Task: estimate the DFT-r2SCAN result for Cu$_3$Au$_2$Be$_2$ (space group C2/m, no. 12).
Answer: resistivity–mean free path product along the worst axis 13.7 ×10⁻¹⁶ Ω m²

Q: What does r²SCAN+rVV10 give for FrLiCdTe$_2$ (space group I$\bar{4}$m2, no. 119)?
A: The principal component of the electric field gradient at the francium site is -3.82 ×10²¹ V/m², the asymmetry parameter η of the Fr EFG tensor is 0.00, the principal component of the electric field gradient at the lithium site is -0.028 ×10²¹ V/m², the asymmetry parameter η of the Li EFG tensor is 0.00, the absolute value of the nuclear quadrupole coupling constant of lithium is 0.027 MHz and the maximum lithium nuclear quadrupole resonance (NQR) frequency is 0.014 MHz.

Q: What does r²SCAN+U give for Y$_3$Mn$_2$Sb$_3$O$_{14}$ (space group R$\bar{3}$m, no. 166)?
A: The distance between the nearest antimony and oxygen atoms is 1.94 angstrom, the distance between the nearest manganese and oxygen atoms is 2.05 angstrom and the distance between the nearest yttrium and oxygen atoms is 2.29 angstrom.

Task: estimate the DFT-r2SCAN result for Ti$_6$PdGe$_2$ (space group P$\bar{6}$2m, no. 189).
Answer: mean Ti Bader volume 12.5 Å^3, mean Pd Bader volume 24.9 Å^3 and mean Ge Bader volume 24.1 Å^3

Task: estimate the DFT-r2SCAN result for Y$_6$Ag$_2$Ge (space group P$\bar{6}$2m, no. 189) (remark: metallic, and in good metals electrons carry most of the heat).
Answer: bulk/shear modulus ratio 3.31, longitudinal sound velocity v$_L$ 3.83 km/s, v$_t$ 1.78 km/s, Debye velocity 2.00 km/s, θ$_D$ 198 K and minimum phonon thermal conductivity 0.46 W/m-K

Q: What does DFT-HSE06 give for C$_4$H$_{12}$N$_2$NiO$_6$S$_2$ (space group P2$_1$/c, no. 14)?
A: The calculated min. direct gap is 5.92 eV.

Task: estimate the DFT-r2SCAN result for Li5CoN2Br (space group P4/mmm).
Answer: distance between the nearest cobalt and nitrogen atoms 1.77 angstrom, distance between the nearest lithium and nitrogen atoms 2.04 angstrom and distance between the nearest lithium and bromine atoms 2.84 angstrom

Task: estimate the r²SCAN+U+rVV10 shifted to the HSE06 gap result for CsZnCrCl$_6$ (space group P312, no. 149).
Answer: n$_o$(589 nm) 1.78 and refractive index n$_c$ at 589 nm 1.76

Task: estimate the r²SCAN+U result for RbMnF$_4$·H$_2$O (space group C2/c, no. 15).
Answer: electron effective mass m* 14.00 m_0

Q: What does DFT-r2SCAN give for LiYAc$_2$S$_5$ (space group Cmc2$_1$, no. 36)?
A: The mean atomic volume is 24.0 Å³/atom.

Task: estimate the DFT-r2SCAN result for Zr$_5$AuIn$_4$ (space group P4/mmm, no. 123).
Answer: imaginary part of the interband dielectric function at 0.5 eV 60, imaginary part of the interband dielectric function at 0.75 eV 43, imaginary part of the interband dielectric function at 1 eV 32, imaginary part of the interband dielectric function at 1.25 eV 21, imaginary part of the interband dielectric function at 1.5 eV 16 and imaginary part of the interband dielectric function at 2 eV 16

Task: estimate the DFT-r2SCAN result for ZrTi$_2$Te (space group Cmcm, no. 63).
Answer: bulk modulus B$_0$ 121 GPa

Task: estimate the DFT-r2SCAN result for Ce1 P2 Pd2 (space group I4/mmm).
Answer: N(E$_F$) 0.33 per eV per atom

Q: What does r²SCAN+rVV10 give for RbKTcCl$_6$ (space group P$\bar{3}$1c, no. 163)?
A: The calculated bandgap is 2.20 eV.

Task: estimate the DFT-r2SCAN result for Cu$_3$AmTe$_3$ (space group R$\bar{3}$, no. 148).
Answer: unscreened plasma frequency 1.95 eV, root mean square (RMS) electron velocity on the Fermi surface 2.68 ×10⁵ m/s, bulk resistivity × electron mean free path 37.8 ×10⁻¹⁶ Ω m², plasma frequency along the direction where it is lowest 1.82 eV, largest principal plasma frequency 2.18 eV and figure of merit ρλ along the optimal transport axis 31.8 ×10⁻¹⁶ Ω m²

Q: What does DFT-r2SCAN give for BaNiAl$_6$ (space group P4/mmm, no. 123)?
A: The mean Ba Bader volume is 25.4 Å^3, the mean Ni Bader volume is 27.1 Å^3 and the mean Al Bader volume is 17.7 Å^3.